{"compound": "the gas-phase dissociative electron attachment e⁻ + styrene → C8H7 (SMILES [CH]=Cc1ccccc1) + H⁻", "method": "B2GP-PLYP-D3(BJ)//ωB97X-D3(BJ)", "remark": "not checked against measurements", "0 K thermochemical limit for the reaction [eV]": 4.21}
{"compound": "the gas-phase dissociative electron attachment e⁻ + Co(NMe2) → Co⁻ + NMe2", "method": "ωB97M-V//ωB97X-D3(BJ)", "remark": "not checked against measurements; a ground state's spin is unsure; spin-contaminated", "0 K thermochemical limit for the reaction [eV]": 1.42}